DFT results

ωB97M(2)//PBE0-D3(BJ) gives the gas-phase reaction Ag(tfac) → Ag + tfac (tfac: trifluoroacetylacetonato) (remark: not checked against measurements) a bond strength as the dissociation enthalpy at T = 298 K of 259.8 kJ/mol.
PBE0-D3(BJ) predicts that the gas-phase reaction MoCl2(OH)3 → MoCl2(OH)2 + OH (remark: not checked against measurements) has a bond strength as the dissociation enthalpy at T = 298 K of 285.8 kJ/mol and a reaction entropy ΔSr (298 K, 1 bar) of 165 J/(mol K).
ωB97M(2)//PBE0-D3(BJ) predicts that the gas-phase reaction Ir(C5Me5)(cod) → Ir(C5Me5) + cod (cod: 1,5-cyclooctadiene) (remark: not checked against measurements) has a bond strength as the dissociation enthalpy at T = 298 K of 529.5 kJ/mol.
ωB97M-V//PBE0-D3(BJ) gives the gas-phase reaction Ru(MeCp)(dmpd) → Ru(MeCp) + dmpd (dmpd: 2,4-dimethylpentadienyl) (remark: not checked against measurements; unsure, as CCSD(T) disagrees) a bond strength as the dissociation enthalpy at T = 298 K of 501.9 kJ/mol, a ΔGr at 298 K and 1 bar of 435 kJ/mol, a ΔGr at 500 K and 1 bar of 389 kJ/mol and a ΔGr at 700 K and 1 bar of 344 kJ/mol.
r2SCAN-D4//PBE0-D3(BJ) gives the gas-phase reaction ScCl2(NHtBu) → ScCl2 + NHtBu (remark: not checked against measurements) a bond strength as the dissociation enthalpy at T = 298 K of 389.5 kJ/mol.
ωB97M-V//PBE0-D3(BJ) predicts that the gas-phase reaction Sb(NMe2)2 → Sb(NMe2) + NMe2 (remark: not checked against measurements; a ground state's spin is unsure) has a bond strength as the dissociation enthalpy at T = 298 K of 203.2 kJ/mol, a ΔGr at 298 K and 1 bar of 148 kJ/mol, a ΔGr at 500 K and 1 bar of 110 kJ/mol and a ΔGr at 700 K and 1 bar of 72 kJ/mol.
CCSD(T)//PBE0-D3(BJ) gives the gas-phase reaction CoCl2(OH2) → CoCl2 + H2O a bond strength as the dissociation enthalpy at T = 298 K of 67.2 kJ/mol.
ωB97M-V//PBE0-D3(BJ) predicts that the gas-phase reaction Ta(OMe)5 → Ta(OMe)4 + OMe (remark: not checked against measurements) has a bond strength as the dissociation enthalpy at T = 298 K of 421.5 kJ/mol, a ΔGr at 298 K and 1 bar of 365 kJ/mol, a ΔGr at 500 K and 1 bar of 327 kJ/mol and a ΔGr at 700 K and 1 bar of 291 kJ/mol.